crystal & symmetry & theory & remark & E$_f$ [eV atom⁻¹] \\
\hline
Sn$_2$TiSSe$_5$ & #156 & PET-OMat-S (machine-learned potential) & doubtful: it includes the strain energy of another functional's geometry & -0.6 \\